Simulation summary

Within r2SCAN meta-GGA, N on O's site in amorphous InGaZnO4 (cooled at 270 K/ps) (at an O site originally bonded to Ga at 1.90 Å, Zn at 1.98 Å, Zn at 2.05 Å, In at 2.19 Å, Fermi level at the conduction band minimum, against ½N2 and ½O2) (remark: a learned potential made the glass; not checked against measurements, and a related check on crystals missed; one site in one model) is found to have an energy of formation for charge state +1 of 5.42 eV and an energy of formation for charge state -1 of 4.17 eV.